Calculated properties

At the r2SCAN meta-GGA level, a Zn atom (bonded to 4 O; 2.80 Å from the defect) at an O vacancy holding two H (charge +2; as one H on metal and a hydroxyl; the missing O was bonded to 2 Ga and 1 Zn; nearest metals Ga at 1.7 Å, Zn at 1.9 Å, Ga at 2.5 Å, Ga at 3.1 Å and In at 3.5 Å) in In-Ga-Zn oxide (amorphous, 1:3:2 metal atomic ratio) (remark: such values missed their lab check; a learned potential made the glass) shows a nuclear quadrupole coupling constant C_Q of ⁶⁷Zn of -19.4 MHz and an electric field gradient asymmetry parameter of 0.83.
According to r2SCAN meta-GGA, a Zn atom (bonded to 5 O; 3.58 Å from the defect) at interstitial H (charge -1; as a hydroxyl; nearest metals Zn at 2.5 Å, Zn at 2.5 Å, Ga at 2.7 Å, In at 2.9 Å and Ga at 3.0 Å) in amorphous form of InGaZnO4 (remark: such values missed their lab check; a learned potential made the glass; it may ionize in a larger cell; metals trap two of the electrons, and in HSE06 such forms are almost never as stable as charge +1) has a nuclear quadrupole coupling constant C_Q of ⁶⁷Zn of 27.9 MHz and an electric field gradient asymmetry parameter of 0.72.
At the r2SCAN meta-GGA level, a Zn atom (bonded to 4 O; to 5 O without the defect; 2.38 Å from the defect) at an O vacancy holding one H (charge +1; as H on metal; the missing O was bonded to 2 In and 2 Zn; nearest metals Zn at 2.0 Å, In at 2.3 Å, Zn at 2.4 Å, In at 2.5 Å and Zn at 2.9 Å) in In-Ga-Zn oxide (amorphous, 5:1:6 metal atomic ratio) (remark: such values missed their lab check; a learned potential made the glass) shows a nuclear quadrupole coupling constant C_Q of ⁶⁷Zn of 47.3 MHz and an electric field gradient asymmetry parameter of 0.38.
At the LAK on r²SCAN geometries level, a Zn atom (bonded to 4 O at 1.92 to 2.01 Å) in In-Ga-Zn oxide (amorphous, 1:1:2 metal atomic ratio) (defect-free, melt-quenched sample 2) (remark: such values missed their lab check; a learned potential made the glass) shows a nuclear quadrupole coupling constant C_Q of ⁶⁷Zn of 21.4 MHz.
At the LAK on r²SCAN geometries level, a Zn atom (bonded to 4 O at 1.97 to 2.04 Å) in amorphous In-Ga-Zn oxide (In:Ga:Zn = 1:1:4) (defect-free, quenched sample 2) (remark: such values missed their lab check; a learned potential made the glass) shows a nuclear quadrupole coupling constant C_Q of ⁶⁷Zn of 11.8 MHz.
At the HSE06 on r²SCAN geometries level, a Zn atom (neighbours O at 1.85, 1.88 and 1.91 Å; nearest metal Zn at 3.04 Å; 2.62 Å from the defect) at an O vacancy (charge +2; the missing O was bonded to 1 Ga and 3 Zn; nearest metals Ga at 2.1 Å, Zn at 2.4 Å, Zn at 2.4 Å, Zn at 2.6 Å and Zn at 2.9 Å) in In-Ga-Zn oxide (amorphous, 1:3:6 metal atomic ratio) (remark: such values missed their lab check; a learned potential made the glass; includes a lasting rearrangement of the glass) shows a nuclear quadrupole coupling constant C_Q of ⁶⁷Zn of 59.2 MHz and an electric field gradient asymmetry parameter of 0.11.
At the LAK on r²SCAN geometries level, a Zn atom (bonded to 4 O; 3.93 Å from the defect) at an O vacancy holding one H (charge -1; as H on metal; the missing O was bonded to 2 Ga and 1 Zn; nearest metals Ga at 1.7 Å, Zn at 1.8 Å, Ga at 2.5 Å, Zn at 3.1 Å and Zn at 3.3 Å) in amorphous Ga-Zn mixed oxide with a molar Ga-to-Zn ratio of 1:5 (remark: such values missed their lab check; a learned potential made the glass; metals trap two of the electrons, and in HSE06 such forms are almost never as stable as charge +1) shows a nuclear quadrupole coupling constant C_Q of ⁶⁷Zn of 26.9 MHz.
According to HSE06 on r²SCAN geometries, a Zn atom (neighbours O at 1.89, 1.94 and 1.98 Å; H at 1.67 Å; nearest metal Zn at 2.99 Å; 1.67 Å from the defect) at an O vacancy holding one H (charge -1; as H on metal; the missing O was bonded to 3 In and 1 Zn; nearest metals Zn at 1.8 Å, In at 2.2 Å, In at 2.7 Å, In at 2.8 Å and In at 3.4 Å) in In-Ga-Zn oxide (amorphous, 2:1:1 metal atomic ratio) (remark: such values missed their lab check; a learned potential made the glass; it may ionize in a larger cell; metals trap two of the electrons, and in HSE06 such forms are almost never as stable as charge +1) has a nuclear quadrupole coupling constant C_Q of ⁶⁷Zn of 14.5 MHz and an electric field gradient asymmetry parameter of 0.62.